At the PBEsol level, Nb4FeCu in P4/nbm (1 + 1 superlattice) shows a formation energy of -0.02 eV per atom. According to PBEsol+DMFT, Hf$_2$Ta$_2$WRu in #123 (1 + 1 superlattice) has a largest lasting moment of a d shell in the paramagnet of 0.040 μB, a largest instantaneous moment of a d shell of 1.459 μB and a mass enhancement of the quasiparticles of 1.011. According to r²SCAN, ordered Ta$_{1.5}$Nb$_{1.5}$Te in #155 (1 + 1 superlattice) has a volume of 18.3 Å³ per atom. At the HSE06 level, Cs$_2$Tl$_2$NiPdSe$_4$ in #25 (1 + 1 superlattice) shows a density of 6.274 g/cm³, a mean distance to the nearest neighbour of 2.797 Å, a lattice constant a of 3.702 Å, a lattice constant b of 8.225 Å, a lattice constant c of 10.04 Å and a mean distance from Pd to its 4 nearest neighbours of 2.475 Å. According to TPSS, ordered NbSe$_{0.5}$S$_{0.5}$ in #25 (3 + 3 superlattice) has a density of states within about 0.4 eV of the Fermi level of 0.653 states/eV per atom. According to LDA, Sr$_2$Ag$_2$Bi$_2$Se$_3$S$_3$ in #2 (2 + 2 superlattice) (remark: doubtful: it includes the strain energy of another functional's geometry) has a formation energy of -0.96 eV per atom. At the rev-vdW-DF2 level, GeGaBiSe in #156 shows a formation energy of -0.16 eV per atom. At the optB88-vdW level, KNaCu$_2$TeSe in #156 (1 + 1 superlattice) shows a formation energy of -0.61 eV per atom. According to DD-RSH-CAM, AgAlS2 in P3m1 has a computed band gap of 3.10 eV. Measurements on AgAlS2 (chalcopyrite, I-42d) find a band gap of 3.13 eV. According to PBEsol, cubic antiperovskite Sr$_3$SiO has a formation energy of -1.37 eV per atom. According to PET-MAD-S 1.6 (machine-learned potential), Ba2HFI2 in P-4m2, No. 115 (superlattice period 1 + 1) has a formation energy of -2.42 eV per atom. According to HSE06, MgAlY6C2 in P4/mmm (1 + 1 superlattice) (remark: doubtful: it includes the strain energy of another functional's geometry) has a formation energy of -0.45 eV per atom.